DFT results

[DFT (PBEsol)] TiVAs (P4/nmm): density of states N(E) averaged over approximately EF ± 0.2 eV = 0.646 states/eV per atom, Hill shear modulus = 75.80 GPa, VRH Young's modulus = 190.8 GPa, C11 = 195.8 GPa, C12 = 100.5 GPa, C13 = 89.53 GPa
[MS-PBEl] MgNi2In (P4/mmm): density of states N(E) averaged over approximately EF ± 0.2 eV = 0.618 states/eV per atom, average Fermi velocity = 4.670 10⁵ m/s, structural energy difference relative to the Fm-3m form = 20.91 meV/atom
[LAK] Nb4N5 (I4/m), -1.6% biaxial strain parallel to (001): density of states N(E) averaged over approximately EF ± 0.2 eV = 0.180 states/eV per atom
[DFT (PBEsol)] YSbSe (I4/mmm): density of states N(E) averaged over approximately EF ± 0.2 eV = 0.075 states/eV per atom, Hill shear modulus = 41.27 GPa, VRH Young's modulus = 104.7 GPa, C11 = 140.3 GPa, C12 = 75.15 GPa, C13 = 27.13 GPa
[optB86b-vdW] MoRu3 (I4/mmm): density of states N(E) averaged over approximately EF ± 0.2 eV = 0.914 states/eV per atom, average Fermi velocity = 4.957 10⁵ m/s
[revTPSS] TiV2Sb (Ama2): density of states N(E) averaged over approximately EF ± 0.2 eV = 1.344 states/eV per atom
[LDA (VWN)] Ca2RhCuGa (Imm2), at p = 2 GPa: density of states N(E) averaged over approximately EF ± 0.2 eV = 0.506 states/eV per atom
[WC] PdNi2Al (P4/mmm), -1.5% axial strain in the [001] direction: density of states N(E) averaged over approximately EF ± 0.2 eV = 1.012 states/eV per atom, average Fermi velocity = 2.460 10⁵ m/s, degree of spin polarisation around EF = -22.15 %, maximum site-projected spin moment = 0.205 Bohr magnetons
[DFT (PBEsol)] TiRhPdCu (Pmmm), on the lattice of ZrRhPdCu: density of states N(E) averaged over approximately EF ± 0.2 eV = 0.326 states/eV per atom, average Fermi velocity = 2.871 10⁵ m/s
[r2SCAN+rVV10] ZrCo2P2 (P-3m1), at 1.5 GPa: density of states N(E) averaged over approximately EF ± 0.2 eV = 0.801 states/eV per atom
[DFT-LDA] AuBeAs (P6_3mc): density of states N(E) averaged over approximately EF ± 0.2 eV = 0.071 states/eV per atom
[r2SCAN meta-GGA] delafossite PdCoO2 (R-3m), +2.4% biaxial strain parallel to (0001), zero out-of-plane strain: density of states N(E) averaged over approximately EF ± 0.2 eV = 0.137 states/eV per atom, strain-induced change in total energy = 16.60 meV/atom, mean in-plane normal stress in the tension-positive convention = 10.23 GPa